TASK on r2SCAN geometries run on cubic ZnS (F-43m) with Ga at 1.56% of the Zn positions and a dopant density of 4.0 × 10²⁰ /cm³, periodically doped with neutral impurities, r2SCAN cell parameters from before doping, excluding SOC (remark: not checked against measurements) finished: calculated mean energy of the minority-spin Ga s level in the gap (above the valence band edge) = 3.81 eV, calculated bottom of the minority-spin Ga s level in the gap (above the valence band edge) = 3.59 eV, calculated top of the minority-spin Ga s level in the gap (above the valence band edge) = 3.85 eV, filling of the minority-spin Ga s level in the gap = 0.0 %, share on Ga of the minority-spin Ga s level in the gap = 43 %